DFT results

## Al2 As1 Ga1 In1 P2 Sb1 (Cm)
DFT (PBEsol) results
V/N: 24.1 A^3/atom

## Co1 Ni2 Ru1 Si8 (R-3m), -3% strain applied along the [1-100] axis
DFT (PBEsol) results
V/N: 13.1 A^3/atom